Computed values

Task: estimate the B2GP-PLYP-D3(BJ)//ωB97X-D3(BJ) result for ScH(OH)⁻ formation by electron attachment to gas-phase ScH2(OH) with loss of a neutral hydrogen atom (remark: not checked against measurements).
Answer: thermochemical threshold at 0 K 2.39 eV

Task: estimate the PBE0-D3(BJ)//ωB97X-D3(BJ) result for the gas-phase ion-pair formation e⁻ + GaCl(OEt) → Ga(OEt)⁺ + Cl⁻ + e⁻ (remark: not checked against measurements).
Answer: thermochemical threshold at 0 K 7.43 eV

Task: estimate the r2SCAN-D4//ωB97X-D3(BJ) result for the gas-phase ion-pair formation e⁻ + AlClI → AlCl⁺ + I⁻ + e⁻ (remark: not checked against measurements).
Answer: thermochemical threshold at 0 K 7.88 eV

Q: What does PBE0-D3(BJ)//ωB97X-D3(BJ) give for the gas-phase dissociative ionization e⁻ + Ir(iPr-amd) → Ir + iPr-amd⁺ (rearranged) + 2 e⁻ (iPr-amd: N,N'-diisopropylacetamidinato) (remark: not checked against measurements; includes a large, rough spin-orbit shift)?
A: The thermochemical threshold at 0 K is 8.66 eV.

Q: What does PBE0-D3(BJ)//ωB97X-D3(BJ) give for the Cl⁻ + HCO⁺ ion-pair channel of gas-phase HCOCl under electron impact (remark: not checked against measurements)?
A: The thermochemical threshold at 0 K is 8.47 eV.

Q: What does CCSD(T)//ωB97X-D3(BJ) give for the gas-phase dissociative electron attachment e⁻ + RuEt(CO) → Ru(CO) + C2H5⁻ (remark: not checked against measurements)?
A: The thermochemical threshold at 0 K is 2.79 eV.

Q: What does r2SCAN-D4//ωB97X-D3(BJ) give for the gas-phase dissociative ionization e⁻ + Pt(CO)2(CNMe) → Pt(CO)(CNMe) + CO⁺ + 2 e⁻ (CNMe: methyl isocyanide) (remark: not checked against measurements)?
A: The thermochemical threshold at 0 K is 14.95 eV.

Task: estimate the PBE0-D3(BJ)//ωB97X-D3(BJ) result for the gas-phase electron-impact dissociative ionization e + PdBr2 → PdBr⁺ + Br + 2e (remark: not checked against measurements; includes a large, rough spin-orbit shift).
Answer: thermochemical threshold at 0 K 11.07 eV

Q: What does r2SCAN-D4//ωB97X-D3(BJ) give for the gas-phase dissociative electron attachment e⁻ + ZnCl2(NHMe2) → ZnCl(NHMe2)⁻ (as loosely held pieces) + Cl (remark: not checked against measurements)?
A: The thermochemical threshold at 0 K is 3.04 eV.

Q: What does r2SCAN-D4//ωB97X-D3(BJ) give for the gas-phase ion-pair formation e⁻ + Se(SiMe3) → Se⁻ + SiMe3⁺ + e⁻ (remark: not checked against measurements)?
A: The thermochemical threshold at 0 K is 7.67 eV.

Q: What does r2SCAN-D4//ωB97X-D3(BJ) give for CoF(NH2)⁻ formation by electron attachment to gas-phase CoF2(NH2) with loss of a neutral fluorine atom (remark: not checked against measurements)?
A: The thermochemical threshold at 0 K is 2.45 eV.

Task: estimate the PBE0-D3(BJ)//ωB97X-D3(BJ) result for the Cl⁻ + IrF⁺ ion-pair channel of gas-phase IrFCl under electron impact (remark: not checked against measurements).
Answer: thermochemical threshold at 0 K 9.97 eV

Task: estimate the B2GP-PLYP-D3(BJ)//ωB97X-D3(BJ) result for the gas-phase dissociative ionization e⁻ + RhCp(CO)(PF3) → RhCp(PF3) + CO⁺ + 2 e⁻ (remark: not checked against measurements; a ground state's spin is unsure).
Answer: thermochemical threshold at 0 K 16.65 eV

Q: What does B2GP-PLYP-D3(BJ)//ωB97X-D3(BJ) give for the gas-phase electron-impact dissociative ionization e + CF3CHF → CF3CF⁺ + H + 2e (parent molecule: 1,2,2,2-tetrafluoroethyl radical) (remark: not checked against measurements)?
A: The thermochemical threshold at 0 K is 14.49 eV.

Q: What does ωB97M-V//ωB97X-D3(BJ) give for the reaction GaO(OH)(g) + e⁻ → GaO⁻(g) + OH(g) (remark: not checked against measurements)?
A: The thermochemical threshold at 0 K is 1.15 eV.

Q: What does PBE0-D3(BJ)//ωB97X-D3(BJ) give for TeO2Cl⁻ formation by electron attachment to gas-phase TeO2Cl2 with loss of a neutral chlorine atom (remark: not checked against measurements)?
A: The thermochemical threshold at 0 K is -2.12 eV.

Q: What does PBE0-D3(BJ)//ωB97X-D3(BJ) give for the polar dissociation of an isolated CH2CN molecule to CN⁻ and CH2⁺ by electron impact (parent molecule: cyanomethyl radical) (remark: not checked against measurements)?
A: The thermochemical threshold at 0 K is 12.72 eV.

Q: What does CCSD(T)//ωB97X-D3(BJ) give for the reaction PH2(SH)(g) + e⁻ → PH2⁻(g) + SH(g) (remark: not checked against measurements)?
A: The thermochemical threshold at 0 K is 1.53 eV.

Task: estimate the PBE0-D3(BJ)//ωB97X-D3(BJ) result for the gas-phase dissociative electron attachment e⁻ + Si(tBu)Cl2 → Si(tBu)Cl + Cl⁻ (remark: not checked against measurements).
Answer: thermochemical threshold at 0 K 0.09 eV

Q: What does r2SCAN-D4//ωB97X-D3(BJ) give for the gas-phase dissociative ionization e⁻ + nPrNH2 → CH3CH2CH2NH⁺ (rearranged) + H + 2 e⁻ (parent molecule: propylamine)?
A: The thermochemical threshold at 0 K is 9.30 eV.

Task: estimate the B2GP-PLYP-D3(BJ)//ωB97X-D3(BJ) result for the gas-phase ion-pair formation e⁻ + Hf(OMe)4(NCMe) → Hf(OMe)4⁻ + MeCN⁺ + e⁻ (NCMe: acetonitrile) (remark: not checked against measurements).
Answer: thermochemical threshold at 0 K 13.21 eV

Q: What does B2GP-PLYP-D3(BJ)//ωB97X-D3(BJ) give for the gas-phase electron-impact dissociative ionization e + SnH2(C2H4) → SnH(C2H4)⁺ + H + 2e (remark: not checked against measurements)?
A: The thermochemical threshold at 0 K is 9.05 eV.

Task: estimate the PBE0-D3(BJ)//ωB97X-D3(BJ) result for the gas-phase dissociative electron attachment e⁻ + Si(OMe)3(O2CH) → Si(OMe)3⁻ + O2CH (remark: not checked against measurements).
Answer: thermochemical threshold at 0 K 3.90 eV

Task: estimate the CCSD(T)//ωB97X-D3(BJ) result for the gas-phase ion-pair formation e⁻ + SiCpH3 → SiCpH2⁺ + H⁻ + e⁻ (remark: not checked against measurements).
Answer: thermochemical threshold at 0 K 9.34 eV